{"formula": "gas-phase reaction ZnMe(NHiPr) → ZnMe(NH2) + propene", "xc": "transition-state theory on PBE0-D3(BJ)", "remark": "not checked against measurements", "log10 of the high-pressure-limit rate constant in s⁻¹ at 200 °C": -15.6, "log10 of the high-pressure-limit rate constant in s⁻¹ at 300 °C": -10.7, "log10 of the high-pressure-limit rate constant in s⁻¹ at 400 °C": -7.2}
{"formula": "aqueous [Ga(CH3O3S)(H2O)5]²⁺", "case": "octahedral, singlet, ligand bound by 1 sulfuryl O; ligand, in any protonation state: methanesulfonate", "xc": "ωB97M-V/SMD//B3LYP-D4 with no outer waters", "Wiberg bond order from Ga to the ligand's sulfuryl O": 0.48, "min. Ga–O(aqua) Wiberg bond order (WBO)": 0.39, "largest Ga–O(water) Wiberg bond index": 0.41}
{"formula": "the reaction Ir(MeCp)(chd)* → Ir(cyclo[C(CH2)CHCHCHCH])(chd)* + H* on Ir(111) precovered with 3.7 NH per nm²", "case": "1.61 nm² cell, chd: 1,3-cyclohexadiene", "xc": "harmonic transition-state theory on r2SCAN+rVV10//rev-vdW-DF2", "remark": "the same calculation in rev-vdW-DF2 missed its lab check on clean surfaces' barriers; the search may have missed a lower arrangement of the layer; any barrier to entering the layer is left out; may be too fast, as any rise to the separated fragments isn't counted", "log10 of the reactive uptake coefficient at 300 °C, excluding site blocking by the layer": -3.2}
{"formula": "4H-SiC(0001) surface with each topmost Si atom terminated by one H", "case": "band of the bend of SiH bonded to three C (10 modes per cell) at the reacting site before the step Si-H* + HfCl4 → Si-HfCl3* + HCl, cell area 1.0 nm²", "xc": "DFT-PBEsol", "intensity-weighted band center in the harmonic approximation [cm⁻¹]": 733}
{"formula": "gaseous MoH3", "case": "name: molybdenum trihydride", "xc": "ωB97M-V//ωB97X-D3(BJ)", "remark": "not checked against measurements", "vertical ionization energy [eV]": 8.85, "IE_ad (rearranged cation structure) [eV]": 7.50, "electron affinity (vertical) [eV]": 0.44, "electron affinity (adiabatic) [eV]": 1.15, "vertical electron detachment energy of the anion [eV]": 1.84}
{"formula": "β-MoSi2", "sg": "P6222", "case": "interstitial Cu, with the pure elements as reservoirs", "xc": "DFT-HSE06", "remark": "an unsure finite-size correction; a lower state may be missing; not checked against measurements", "formation energy with the Fermi level at midgap [eV]": 4.11, "defect charge state q (EF at midgap) [e]": 1, "formation energy at the VBM for charge state +1 [eV]": 3.84, "formation energy at the VBM for charge state 0 [eV]": 4.36}
{"formula": "bare molybdenum(110)", "case": "reaction InMe3 → InMe2* + Me* (InMe3 = trimethylindium) at a full inhibitor layer of butanethiol (bound by BuSH → C4H9S* + ½ H2; 5.9 per nm²), 1.54 nm² supercell", "xc": "optB88-vdW//r2SCAN+rVV10", "remark": "not checked against measurements; the inhibitors move aside, over an unknown barrier", "reaction energy from the separated reactants to the adsorbed products [eV]": 1.58}
{"formula": "amorphous Al2O3 with 7.2 OH/nm²", "case": "reaction [C2H3O2]* + Hf(NMe2)4 → NMe2* + [C2H3O2]Hf(NMe2)3* (Hf(NMe2)4 = tetrakis(dimethylamido)hafnium) at a full inhibitor layer of acetic acid (bound by AcOH + OH* → C2H3O2* + H2O; 5.4 per nm²), less one molecule per cell,, 1.11 nm² supercell", "xc": "rev-vdW-DF2//r2SCAN+rVV10", "remark": "not checked against measurements; one patch of a glass that a learned potential made; the reference layer relaxed to a lower form; the slab has a lower form", "transition-state energy relative to the separated reactants [eV]": 0.93, "Ea from the adsorbed state [eV]": 1.81}
{"formula": "dissociative electron ionisation of an isolated WF(NH2) molecule into WF⁺, neutral NH2 and 2 outgoing electrons", "xc": "CCSD(T)//ωB97X-D3(BJ)", "remark": "not checked against measurements; a ground state's spin is unsure", "thermochemical onset at 0 K [eV]": 12.44}
{"formula": "amorphous In-Ga-Zn oxide (In:Ga:Zn = 1:3:2)", "case": "In atom (neighbours O at 2.04, 2.09, 2.10, 2.19 and 2.28 Å; nearest metal Ga at 3.10 Å; 5.02 Å from the defect) at an O vacancy holding one H (charge 0; as H on metal; the missing O was bonded to 3 Ga; nearest metals Ga at 1.8 Å, Ga at 1.8 Å, Ga at 2.0 Å, Ga at 3.5 Å and Zn at 3.5 Å)", "xc": "LAK on r2SCAN geometries", "remark": "not checked against measurements; a learned potential made the glass; it may ionize in a larger cell; the isotropic part lacks core polarization; this form is never the stable one in HSE06", "¹¹⁵In hyperfine tensor average (Axx + Ayy + Azz)/3 [MHz]": 182, "principal ¹¹⁵In hyperfine coupling constant of least magnitude [MHz]": 178, "principal ¹¹⁵In hyperfine coupling constant of intermediate magnitude [MHz]": 179, "principal value of A(¹¹⁵In) with the largest magnitude [MHz]": 189}
{"formula": "gaseous TaHCl⁻", "case": "triplet, anion of: chlorohydridotantalum", "xc": "ωB97X-D3(BJ)", "remark": "a ground state's spin is unsure", "ω_1 (harmonic, 4 modes in ascending order) [cm⁻¹]": 138, "ω_2 (harmonic, 4 modes in ascending order) [cm⁻¹]": 145, "ω_3 (harmonic, 4 modes in ascending order) [cm⁻¹]": 304, "ω_4 (harmonic, 4 modes in ascending order) [cm⁻¹]": 1561}
{"formula": "CF4 adsorbed on dried amorphous SiO2, with strained, exposed Si and 1.4 free OH per nm²", "case": "coverage 0.69 per nm², intact", "xc": "RPBE-D3//r2SCAN+rVV10", "remark": "the same calculation in r2SCAN+rVV10 missed its lab check; one small patch, and a learned potential made the glass; the surface is metastable, as it has a lower form", "Ead (negative values indicate attraction to the surface) [eV]": -0.17}
{"formula": "Si dangling bond (backed by two Si and one O) near the interface of SiO2 on Si(001) under 1.5% biaxial compression", "case": "Si side of interface 2, d = 0.8 Å", "xc": "TASK", "remark": "one site in one model; shallow levels aren't counted", "most stable defect charge state with the Fermi energy at the top of the silicon valence band [e]": 1, "stable charge state with the Fermi level at the conduction band minimum of Si [e]": 0.00}
{"formula": "aqueous [CrF2(OH)(H2O)3]", "case": "octahedral, quartet", "xc": "B3LYP-D4/C-PCM with no outer waters", "bond length r(O-H) at the H bearing the most positive charge [angstrom]": 0.973, "zero-point vibrational energy [kJ mol⁻¹]": 239.4, "coordination number of Cr": 6}
{"formula": "titanium at the coincidence-lattice interface of copper (111) with the tantalum-terminated (0001) face of WC-type TaN", "case": "interfacial solute density of one atom per 0.66 nm², 4:3 surface cells in coincidence at 30°, TaN side strained by -0.6% and -0.6%", "xc": "DFT-r2SCAN", "remark": "this method missed its lab check; an idealized interface, with no sites tried inside the TaN; the host has moments that may be an artifact; the conductor would break within itself first", "Rice-Wang embrittlement energy per solute atom, signed negative for embrittlers and positive for cohesion enhancers, solute ending up on the TaN fracture surface [eV]": -0.03, "ΔW_sep (solute on the TaN fracture surface) [J/m^2]": -0.01}
{"formula": "aqueous conversion of [Cu(H3SiO4)(OH)(H2O)3] (square pyramidal, doublet, ligand bound by 1 O, protonated at O ×3) to [Cu(H3SiO4)(OH)(H2O)2] (square planar, doublet, ligand bound by 1 O, protonated at O ×3)", "case": "balanced by liquid water; ligand, in any protonation state: silicate", "xc": "ωB97M-V/SMD//B3LYP-D4 with no outer waters", "remark": "not checked against measurements", "standard Gibbs energy change at 25 °C [kJ mol⁻¹]": 1.7}